| Compound | Symmetry | Theory | Remark | Mixing energy relative to CdIn$_{8}$ and CdSn$_{8}$ in the I4/mmm structure [meV per atom] |
|---|---|---|---|---|
| Sn$_{4}$In$_{4}$Cd | Cm | SevenNet-0 (machine-learned potential) | doubtful: the cell and its end members may not have kept one structure | -13.27 |